Formula & System & Theory & Remark & Result \\
\hline
a free-standing (010) film of 6 cation layers cut from monoclinic (P21/c) HfO2 & with 3 H2O taken up on each face per 26 Å² cell & r2SCAN+rVV10 & not checked against measurements & ΔE vs. bulk m-phase (P21/c) and free H$_2$O at 0 K -169.3 meV per cation \\
freestanding Hf$_{0.5}$Zr$_{0.5}$O$_2$ membrane with (111) faces and 2 cation layers, derived from the monoclinic P21/c polymorph & interleaved Hf and Zr planes, top and bottom surfaces each with 4 H$_2$O adsorbed per 49 Å² cell & one-shot HSE06 on r2SCAN+rVV10 orbitals and geometries & not checked against measurements & ΔE vs. bulk m-phase (P21/c) and free H$_2$O at 0 K -54.0 meV per cation \\
substrate-free ZrO$_2$ film 5 cation layers thick, cut parallel to the (101) plane of the tetragonal P42/nmc crystal & indexed with a = 3.6 Å, b = 3.6 Å, c = 5.2 Å, coverage of 1 H$_2$O per 45 Å² on each surface & PBEsol on r2SCAN+rVV10 geometries & not checked against measurements & ΔE vs. bulk m-phase (P21/c) and free H$_2$O at 0 K 257.3 meV per cation; bulk energy of the parent phase with respect to monoclinic P21/c bulk 78.7 meV per cation \\